Computed values

When Te2As2Se (#166) is calculated with rev-vdW-DF2 (remark: doubtful: the gap is so narrow that the bands may be inverted), the m_h* (harmonic average over directions) is 0.172 m₀.
We ran WC on CaTiF6 (Fm-3m) (remark: doubtful) and found that its m_h* (harmonic average over directions) is 4.773 m₀.
When Hg3Zn2Te5 (Cm) is calculated with AM05 (remark: doubtful: the gap is so narrow that the bands may be inverted), the m_h* (harmonic average over directions) is 0.067 m₀.
We ran rVV10 on C5H8NO3PS (#14) (external pressure of 4.5 GPa) (remark: doubtful: two programs disagree under rVV10) and found that its m_h* (harmonic average over directions) is 3.463 m₀.
When Ga2TeSe4 (#87) (+2% [001] uniaxial strain, lateral dimensions fixed) is calculated with PBEsol, the m_h* (harmonic average over directions) is 1.067 m₀, the energy relative to the unstrained structure is 2.275 meV atom⁻¹ and the uniaxial stress (tension positive) is 1.642 GPa.
We ran r2SCAN on Y6ScGaN8 (P2/m) (-3% biaxial strain in the (001) plane) and found that its m_h* (harmonic average over directions) is 0.416 m₀, its energy relative to the unstrained structure is 32.60 meV atom⁻¹ and its mean in-plane stress σ_∥ (positive = tensile) is -13.10 GPa.
When C6H4F8N2O6 (#2) (external pressure of 1 GPa) is calculated with HISS (remark: doubtful), the m_h* (harmonic average over directions) is 4.720 m₀.
We ran r2SCAN+D3(BJ)-ATM on C6H4F4Br2As2 (#2) and found that its m_h* (harmonic average over directions) is 2.269 m₀.
We ran LDA on GeC2O4 (#15) and found that its m_h* (harmonic average over directions) is 1.627 m₀.
When MgMn2Sn2O5 (#8) is calculated with HISS (remark: not the ground state; doubtful), the m_h* (harmonic average over directions) is 1.847 m₀.
When CdZnGeSe4 (#82) ((001)-plane biaxial strain: -4.5%, cell clamped out of plane) is calculated with PBEsol (remark: doubtful), the m_h* (harmonic average over directions) is 0.221 m₀.
We ran PBEsol on CsRbAgBi (#11) (remark: doubtful) and found that its m_h* (harmonic average over directions) is 2.590 m₀.